formula & symmetry & theory & remark & result \\
\hline
intermetallic ScAg3In & No. 63 & r²SCAN & - & magnitude of the In quadrupole coupling constant 19.7 MHz; highest In NQR frequency 3.21 MHz \\
BaAmP2O8 & No. 15 & r²SCAN & - & shortest P–O bond length 1.53 angstrom; shortest Am–O bond length 2.31 angstrom; shortest Ba–O bond length 2.78 angstrom \\
PtRb2ClF3 & No. 38 & r²SCAN & - & electron density-of-states effective mass 2.6 m_0; NC (300 K) 1e+20 cm⁻³; E_CB2 − E_CB1 2.31 eV; mh* 1.5 m_0; hole density-of-states effective mass 8.6 m_0; valence-band effective DOS at 300 K 6.3e+20 cm⁻³ \\
Sr4GeP & P4/mmm & r²SCAN & - & imaginary dielectric function ε2 (interband only) at 3 eV 9.1; imaginary dielectric function ε2 (interband only) at 5 eV 6.0 \\
thallium mercury zirconium iodide Tl2Hg2ZrI6 & No. 12 & r2SCAN+rVV10 & - & mean Tl Bader volume 33.1 Å3; mean Hg Bader volume 40.4 Å3; mean Zr Bader volume 14.4 Å3; mean I Bader volume 45.6 Å3 \\
intermetallic La3Cu2Sn4 & No. 12 & r²SCAN & - & tin 5s occupation number per atom 1.4; occupied Sn 5s band centre relative to EF -7.53 eV; tin 5p occupation number per atom 2.9; occupied Sn 5p band centre relative to EF -2.38 eV \\
C16H14N4O5 & P-1 & HSE & - & calculated Eg 3.41 eV \\
TiPdPb & F-43m & r2SCAN shifted to the HSE06 gap & - & refractive index in the long-wavelength limit 4.74; ε∞ 22.5; refractive index at a wavelength of 589 nm 5.27; energy at which direct absorption first reaches 1 per micrometre 1.49 eV; calculated onset energy in excess of the band gap Eg 0.90 eV; energy at which direct absorption first reaches 10 per micrometre 1.51 eV \\
MoZnPoO6 & No. 18 & r2SCAN+rVV10 & - & me* along a 0.97 m_0; effective electron mass in the b direction 1.2 m_0; effective electron mass in the c direction 6.2 m_0 \\
intermetallic YRu2Zn3 & No. 191 & r²SCAN & - & average volume per atom 16.4 Å³ per atom \\
C20H18O2 & P-1 & r2SCAN+rVV10 & - & average C Bader charge 0.05 e; average H Bader charge 0.08 e; average O Bader charge -1.20 e \\
intermetallic Mg2Ag6Ga3 & No. 2 & r²SCAN & - & average Mg Bader charge 1.56 e; average Ag Bader charge -0.51 e; average Ga Bader charge -0.01 e \\
calcium indium gallium fluoride CaInGaF6 & No. 149 & r²SCAN & - & average Ca Bader charge 1.69 e; average In Bader charge 0.98 e; average Ga Bader charge 2.18 e; average F Bader charge -0.81 e \\
TiTeSe & No. 10 & r2SCAN+rVV10 & - & ħω_p 1.70 eV; Fermi velocity vF (rms) 3.05 ×10⁵ m/s; λ × ρ0 56.3 ×10⁻¹⁶ Ω m²; min. plasma freq. 0.85 eV; largest intraband plasma frequency 2.06 eV; resistivity–mean free path product along the best axis 39.6 ×10⁻¹⁶ Ω m² \\
Al3H7S & No. 156 & r2SCAN+rVV10 & - & mean Al Bader volume 4.6 Å3; mean H Bader volume 11.9 Å3; mean S Bader volume 34.8 Å3 \\
Sc7AsS5 & No. 63 & r²SCAN & - & elastic tensor component C44 44.7 GPa; elastic tensor component C55 55.5 GPa; elastic tensor component C66 85.1 GPa \\
intermetallic Pt4AuIn & No. 11 & r²SCAN & - & density of states at the Fermi energy 0.61 per eV per atom \\
low-temperature rhombohedral Mo4GaS8 & - & r2SCAN shifted to the HSE06 gap & - & refractive index in the long-wavelength limit 3.34; ε∞ 11.2; refractive index at a wavelength of 589 nm 3.61; zero-frequency electronic birefringence Δn(0) 0.002; birefringence at 589 nm 0.013; energy at which direct absorption first reaches 1 per micrometre 1.10 eV \\
intermetallic Co8Ir & No. 139 & r²SCAN & metallic, and in good metals electrons carry most of the heat & electronic thermal conductivity at 300 K from the Wiedemann–Franz law (PBEsol) 87 W/(m K); Pugh's ductility index (B/G) 2.05; longitudinal wave velocity 5.72 km s⁻¹; transverse acoustic velocity 3.11 km s⁻¹; average speed of sound 3.47 km s⁻¹; θD 459 K; minimum lattice thermal conductivity 1.3 W/(m K) \\
SrGa2P2 & P2/m & r²SCAN & - & splitting of the top two valence bands 0.44 eV \\
Ca6Pd5Zn & Immm & r²SCAN & - & unscreened Drude plasma frequency ħω_p 4.80 eV; lowest principal unscreened plasma frequency 4.71 eV; lowest bulk plasmon energy 9.71 eV; quasi-static Q_LSPR (−ε1/ε2) at 633 nm 1.4; absorptance averaged over the solar spectrum in the opaque limit 30 %; visible transmittance T_vis at a film thickness of 10 nm 47 % \\
potassium thallium neptunium oxide KTl2Np3O12 & No. 166 & r²SCAN & - & convex hull distance ΔE_hull 71 meV/atom; cohesive energy 5.25 eV/atom; crystallographic density Dx 7.16 g/cm^3; ΔEf with SOC -2.378 eV/atom \\
CoSi64 & R-3m & r²SCAN & - & G 66.5 GPa; elastic modulus 163 GPa; lateral contraction ratio ν 0.22; crystallographic density Dx 2.38 g/cm^3; bulk modulus B 97.4 GPa; universal elastic anisotropy (AU) 0.24 \\
URb2Si4O12 & No. 2 & HSE & - & calculated smallest direct gap 4.84 eV; calculated band-gap energy (incl. SOC) 4.52 eV; calculated lowest direct bandgap including spin-orbit interaction 4.52 eV \\